Computed values

| formula | space group | case | functional | remark | result |
|---|---|---|---|---|---|
| Al(CH3COCHCOCH3)I2 on the Al-terminated (100) facet of NiAl | - | acac: acetylacetonate | rev-vdW-DF2 | this method missed its lab check on binding energies | ΔG<sub>ads</sub> (harmonic approximation, 200 °C, 10 Pa) -2.24 eV; ΔG<sub>ads</sub> (harmonic approximation, 300 °C, 10 Pa) -1.93 eV; ΔG<sub>ads</sub> (harmonic approximation, 400 °C, 10 Pa) -1.62 eV |
| GaAl<sub>3</sub>P<sub>4</sub> | P-43m | Li<sub>Al</sub> defect, chemically ordered alloy | DD-RSH-CAM | - | nearest-neighbour distance d<sub>NN</sub> of Li (neighbour: Ga), charge +4 2.45 Å; off-center displacement of Li (charge state +4) 2.41 Å; nearest-neighbour distance d<sub>NN</sub> of Li (neighbour: P), charge 0 2.35 Å; off-center displacement of Li (charge state 0) 0.02 Å; nearest-neighbour distance d<sub>NN</sub> of Li (neighbour: P), charge -1 2.35 Å; off-center displacement of Li (charge state -1) 0.05 Å |
| inward transport of oxygen atoms at the (111)-oriented palladium surface | - | most weakly bound atom of a 5.0 atoms/nm² O adlayer (3 per cell), the rest remaining adsorbed, from its most stable subsurface site within 2.15 Å of the surface to its most stable site at a depth of 2.15–4.3 Å | rev-vdW-DF2 + harmonic transition-state theory | not checked against measurements | log10 k (k in s⁻¹) at 200 °C -5.3; log10 k (k in s⁻¹) at 300 °C -2.1; log10 k (k in s⁻¹) at 400 °C 0.1 |
| the aqueous cleavage of the Si-H bond of Si(SiH3)2(OH)-H (a cluster model of silicon) by HF2⁻ with NH4⁺ | - | 3 further explicit waters, etchant at 1 mol/L, its parts already together, associative path | LC-ωPBE-D3(BJ)/SMD//B3LYP-D4 | this method missed its lab check | Gibbs free energy of the reactant complex relative to the separated reactants at 25 °C 26.1 kJ mol⁻¹; Gibbs free energy of the first transition state (Si-F bond formation and 2 H transfers) relative to the separated reactants at 25 °C 60.9 kJ mol⁻¹; Gibbs free energy of the intermediate (adduct) relative to the separated reactants at 25 °C 38.0 kJ mol⁻¹; Gibbs energy change from the separated reactants to transition state 2 (Si–H bond scission accompanied by hydrogen transfer) at 25 °C 74.7 kJ mol⁻¹; ΔG<sub>PC</sub> relative to isolated reactants (T = 25 °C) -55.5 kJ mol⁻¹ |
| non-crystalline Ta<sub>3</sub>N<sub>5</sub> | - | reaction Ta-N + HBr → Ta-Br + H-N of one molecule with one Ta-N bond, single reaction site picked for a low TS: breaking bond 1.93 Å, first shell of attacked Ta 6 N, first shell of leaving N 2 Ta, angle at leaving atom 145° | r2SCAN+rVV10 | this method missed its lab check on reaction energies; a learned potential made the glass; other bonds change too; the search is unsure in glasses with a metal; the molecule falls apart with no barrier; the attacked bond doesn't fully break | reaction free energy (25 °C, 1 bar of each gas) 0.68 eV; reaction free energy (400 °C, 1 bar of each gas) 1.32 eV; reaction free energy (900 °C, 1 bar of each gas) 2.15 eV |
| Al2SbAs | P-4m2 | Si on Sb's site, an ordered alloy, with the pure elements as reservoirs | r2SCAN+rVV10 with HSE06 band edges | not checked against measurements | ΔH<sub>f</sub> (E<sub>F</sub> = E<sub>VBM</sub> + E<sub>g</sub>/2) 1.08 eV; favoured charge state with the Fermi energy at the middle of the band gap -1 e |
| amorphous In-Zn-O with In:Zn = 2:1 | - | In atom (bonded to 5 O; to 4 O without the defect; 3.36 Å from the defect) at an O vacancy with one H 4.4 Å away (charge -1; as H on metal; the missing O was bonded to 2 In and 2 Zn; the metals nearest to the vacant site are In at 1.8 Å, In at 2.0 Å, Zn at 2.2 Å, Zn at 3.2 Å and In at 3.5 Å) | LAK on r2SCAN geometries | such values missed their lab check, which had only other elements; a learned potential made the glass; the structure isn't a minimum in HSE06; it may ionize in a larger cell; metals trap two of the electrons, and in HSE06 such forms are almost never as stable as charge +1 | ¹¹⁵In quadrupolar coupling constant C_Q -243 MHz |
| Sb-for-Si substitution at the CSL interface of B20 CoSi(001) and TiN(111) (N-terminated) | - | substituting on the most compressed Si site, one solute atom per 1.15 nm², matched at 6:15 surface cells, rotated by 0°, TiN strained by 1.5% and -2.4% | DFT-r2SCAN | not checked against measurements; an idealized interface, with no sites tried inside the TiN; r2SCAN probably overstates its magnetism; may not be fully relaxed; the host has moments that may be an artifact; the interface was relaxed in a higher electronic state | segregation energy from substitutional solution in the CoSi bulk (negative when the solute is bound) -0.38 eV |
| hydroxylated anatase TiO<sub>2</sub>(001) slab with 4.7 terminally bound OH per nm² of surface | - | O atom (in C6H18N3O3Ti; bonded to O and C, and to Ti of the surface) of the adsorbed product of the step O-Ti(NMe2)3* + O3 → O-Ti(NMe2)2(NMeCH2-OOOH)* (earlier: Ti(NMe2)4 binds at O-H and loses NMe2 as HNMe2), θ = 0.78 nm⁻² | r2SCAN on r2SCAN+rVV10 geometries | the real surface's full reconstruction is left out; the product may have lower forms; less sure, as electrons probably drifted into a level that the hole pulls down | final-state partial charge on O from Bader analysis, including the charge of the core hole -0.35 e; extra electrons in the adsorbate's Bader volumes with the core hole relative to the ground state (overestimate of charge transfer) 0.14 |
| delafossite CoPtO<sub>2</sub> | - | single-crystalline, (11-20) top surface, in-plane current with I ⟂ [1-100], specularity parameter p = 0 at all surfaces | r2SCAN + a Boltzmann size-effect model | not checked against measurements; its bulk resistivity comes from a calculation that missed its lab check | ρ<sub>film</sub> (5 nm, 295 K) 78200 μΩ·cm; ρ<sub>film</sub> (10 nm, 295 K) 41900 μΩ·cm; ρ<sub>film</sub> (20 nm, 295 K) 23300 μΩ·cm |
| clean (010) surface of β-Ga<sub>2</sub>O<sub>3</sub> | - | surface Ga atom (bonded to 2 O, and to 2 F of the adsorbate; 0.2 Å below the adsorbate-free surface's top heavy atom) beside reacted NF3 (split into NO (with O from the slab, with no bond to the surface) and 3 × F (on Ga)), θ = 0.73 nm⁻² | PBEsol ΔSCF on r2SCAN+rVV10 geometries | its lab check passed, but had no case like this; the surface is metastable, as it has a lower form; other products may be lower | E<sub>B</sub>(Ga 2p3/2) − E<sub>B</sub>(substrate Ga 2p3/2) 1.19 eV |
| zinc blende SiGe | F-43m | Zn<sub>Si</sub> defect, an ordered alloy, charge 0, spin 1, about C3v symmetry, nucleus: Ge with 4 Si at 2.40 to 2.41 Å, 3.91 Å from the atom with the most spin, mean of 6 alike | r2SCAN on HSE06 geometries | probably depends on the cell's size; the isotropic part lacks core polarization | ⁷³Ge Fermi contact hyperfine interaction -1.65 MHz; b(⁷³Ge) (hyperfine tensor with A∥ = a + 2b) -0.82 MHz |
| a Ga vacancy near the interface of Al2SiO5 on GaN(0001) | - | 6.1 Å into the GaN from interface 1, the Ga face, (0001), of GaN against Al2SiO5, at a site bonded to 4 N | DFT-HSE06 | one site in one model; a metastable level; a broken-symmetry spin state; this method missed its lab check | ε<sub>vert</sub>(+1→0) − E<sub>VBM</sub>(GaN) 1.14 eV; relaxation energy after the vertical transition from charge +1 to 0 0.37 eV; ε<sub>vert</sub>(0→+1) − E<sub>VBM</sub>(GaN) 0.40 eV; relaxation energy after the vertical transition from charge 0 to +1 0.37 eV; 1D configuration coordinate offset ΔQ, charge states +1/0 1.7 amu^½ Å |
| CpZr(NMe2)3/Al(111) (clean surface) | - | molecularly adsorbed at 0.91 per nm² | r2SCAN+rVV10 | partly dissociated, with a bond stretched by over 18% | shortest bond from adsorbate Zr to surface Al 3.13 Å; shortest bond from adsorbate N to surface Al 1.97 Å; largest change in Zr-N bond length on adsorption 0.477 Å; largest change in Zr-C bond length on adsorption -0.075 Å; largest change in C-N bond length on adsorption 0.032 Å |
| GaAlSb<sub>2</sub> | P-4m2 | Mo<sub>i</sub> defect, chemically ordered alloy | DFT-HSE06 | a lower state may be missing; this method missed its lab check on levels | zero-phonon line for electron capture in charge state +1 0.60 eV; relaxation energy for electron capture in charge state +1 0.10 eV; average phonon energy for electron capture in charge state +1 24 meV; lower limit of the Huang-Rhys parameter for electron capture at q = +1 4.0; classical NMP barrier (e⁻ capture, initial charge state +1) 0.66 eV; PL band maximum ħω_max for radiative capture of a CBM electron in charge state +1 0.50 eV |
| wurtzite GaN | P6<sub>3</sub>mc | Va<sub>N</sub>–Cd<sub>Ga</sub> center, charge 0, atom: N with 3 Ga at 1.90 to 1.91 Å and 1 Cd at 2.24 Å, 2.2 Å from the defect | HSE06 ΔSCF on r2SCAN geometries | such values missed their lab check | ΔE<sub>B</sub>(N 1s) relative to the perfect crystal -0.69 eV |